Simulation summary

Y3Zn11 [Immm] (r2SCAN structure, axes a < b < c) was studied in r2SCAN + Boltzmann transport with a constant relaxation time (remark: this method missed its lab check on Hall coefficients for a constant mean free path; a component's sign depends on the scattering that is assumed), where its ordinary Hall coefficient for B ∥ a and ω_cτ ≪ 1 at 295 K (R_H < 0 for electrons) equals 1.36 ×10⁻¹⁰ m³/C, its ordinary low-field Hall coefficient R_H for B ∥ b at 295 K (negative for electrons) equals -0.243 ×10⁻¹⁰ m³/C, its ordinary part of the weak-field Hall coefficient at 295 K for H//c (R_H < 0 if electron-like) equals 1.82 ×10⁻¹⁰ m³/C and its direction-averaged initial slope dρ_H/dB of the ordinary Hall resistivity at 295 K (negative if electron-like) equals 0.980 ×10⁻¹⁰ m³/C.
the product complex of the gas-phase reaction Si(CH3)2(N(CH3)2)2 + SiH(OSiH3)3 → SiH(CH3)2(N(CH3)2) + Si(OSiH3)3(N(CH3)2) (singlet; second reactant: a molecular model of a hydride; surface modeled: silica) was studied in PBE0-D3(BJ)//ωB97X-D3(BJ) (remark: not checked against measurements), where its 298 K enthalpy referenced to the isolated reactants equals -35.0 kJ/mol.
The reaction O-H* + PH3 → O-PH2* + H2 on SiOCH model surface of methylated a-SiO2 (2.8 Si-CH3/nm², 1.4 OH/nm²) (1.45 nm² cell, gas at 10 Pa) was studied in transition-state theory on r2SCAN+rVV10 (remark: this method missed its lab check on sticking probabilities; one patch of a glass that a learned potential made; the slab may have a lower form), where its lg(r_net / s⁻¹) per site, competing pathways excluded, T = 150 °C equals -29.5, its lg(r_net / s⁻¹) per site, competing pathways excluded, T = 250 °C equals -23.6, its lg(r_net / s⁻¹) per site, competing pathways excluded, T = 350 °C equals -19.6 and its lg(r_net / s⁻¹) per site, competing pathways excluded, T = 450 °C equals -16.7.
Within r2SCAN+rVV10, GaEt3 adsorbed on Si(111), with one H on each top Si atom (coverage 0.87 per nm², intact) is found to have an adsorbate charge state from Bader charge analysis (net charge, electron gain negative) of -0.04 e and a vacuum energy level shift on adsorption of 0.09 eV.
The etch step CH3Cl(g) → CH3 (on 1 Ti) + Cl (on 1 Ti) (CH3Cl breaking its C-Cl bond) on bare C54-TiSi2(001) (1.57 nm² cell) was studied in rev-vdW-DF2//r2SCAN+rVV10 (remark: not checked against measurements; the surface is metastable, as it has a lower form), where its reaction energy ΔE_r from the isolated reactants to the product equals -2.44 eV.
manganese impurity at the CSL Σ9 (221)[1-10] symmetric tilt boundary in fcc rhodium (one solute atom per 0.87 nm²) was studied in PBEsol (remark: only its sign in r2SCAN was checked against measurements), where its ΔW_sep per solute atom (Rice-Wang), solute at the most stable site of either fracture surface, negative for embrittlement equals -0.10 eV.
Within PBEsol, Si randomly substituted for W in ditungsten nitride [I4_1/amd, No. 141] (6.2 per 100 lattice sites, or 9% of the W sites) (remark: many defects may have changed form on relaxing) is found to have a g(E_F), electronic density of states per atom at the Fermi level of 0.45 states/(eV atom).
single Zr atom on freestanding pristine monolayer 1H-WS2 (where it lands, in a periodic sheet of 81 atoms) was studied in r2SCAN+rVV10, where its top filled electronic level, measured from the vacuum level on the side where the atom sits equals -3.92 eV and its E_LUMO vs. vacuum level on the side with the atom equals -3.57 eV.
Within r2SCAN, InP (F-43m) with Si replacing 3.7% of the In atoms (7.3×10²⁰ cm⁻³) (periodic array of neutral dopants, at the undoped r2SCAN+rVV10 lattice, no spin-orbit coupling) (remark: the same calculation in HSE06 missed its lab check; the band is ill-defined at some k-points; the sampled k-points may miss some valleys) is found to have an optical effective mass of the conduction electrons of 0.260 m₀ and a bare plasma energy of 1.96 eV.
An O atom (bonded to 1 In, 1 Ga and 2 Zn at 1.82 to 2.48 Å) in amorphous-phase InGaZnO4 (defect-free, quenched sample 4) was studied in r2SCAN with semicore states (remark: such values missed their lab check; a learned potential made the glass), where its NQCC C_Q for ¹⁷O equals -2.15 MHz.
the isolated neutral Rh–Cs diatomic system (lowest electronic state found, head-on collision, by centre-of-mass energy) was studied in scalar-relativistic PBE0 (remark: not checked against measurements), where its r_min at 1 eV equals 1.918 Å, its r_min at 3 eV equals 1.834 Å, its r_min at 10 eV equals 1.670 Å, its r_min at 30 eV equals 1.468 Å, its r_min at 100 eV equals 1.216 Å and its r_min at 300 eV equals 0.980 Å.
the gas-phase ion-pair formation e⁻ + Ru(cod)(CO)3 → Ru(cod)(CO)2⁻ + CO⁺ + e⁻ (cod: 1,5-cyclooctadiene) was studied in PBE0-D3(BJ)//ωB97X-D3(BJ) (remark: not checked against measurements), where its 0 K thermochemical threshold energy equals 14.35 eV.
Within PBE0-D3(BJ)//ωB97X-D3(BJ), dissociative ionization of gaseous BH(NH3) into B(NH3) + H⁺ + 2 e⁻ by electron impact (remark: not checked against measurements; a ground state's spin is unsure) is found to have a 0 K thermochemical threshold energy of 17.10 eV.
The initial uptake of SiH3(NSi2H6) with no inhibitor on Si(100)-(2×1), with one H on each dimer atom versus amorphous Si3N4 with 4.3 NH2 and 4.3 NH per nm² (precursor at 10 Pa) was studied in transition-state theory on rev-vdW-DF2//r2SCAN+rVV10 (no better than guessing on published processes) (remark: this method missed its lab check on sticking probabilities; first steps on ideal surfaces, not a film's selectivity; one patch of a glass that a learned potential made; the slab has a lower form; this approach missed its lab check on selectivity; uptake on Si3N4 may be too low), where its log10 uptake selectivity (rate on H-terminated Si over rate on Si3N4) at 150 °C equals -10.1, its log10 uptake selectivity (rate on H-terminated Si over rate on Si3N4) at 250 °C equals -8.1 and its log10 uptake selectivity (rate on H-terminated Si over rate on Si3N4) at 350 °C equals -6.7.
the gas-phase reaction Ag(hfac)(SMe2) → Ag(hfac) + Me2S (hfac: hexafluoroacetylacetonato) was studied in a collision-limit estimate on ωB97M(2)//PBE0-D3(BJ) (remark: not checked against measurements), where its log10 of the upper limit to the high-pressure-limit rate constant (s⁻¹) at 200 °C equals 5.0, its log10 of the upper limit to the high-pressure-limit rate constant (s⁻¹) at 300 °C equals 7.3 and its log10 of the upper limit to the high-pressure-limit rate constant (s⁻¹) at 400 °C equals 9.0.
Within harmonic transition-state theory on RPBE//rev-vdW-DF2, the SiN(CH3)2* → N(CH3)2* + Si* step on the Ni-terminated δ-Ni2Si(100) slab (axes b < a < c) is found to have a log10 k_f(200 °C) in s⁻¹ of -0.1, a log10 k_f(300 °C) in s⁻¹ of 2.0 and a log10 k_f(400 °C) in s⁻¹ of 3.6.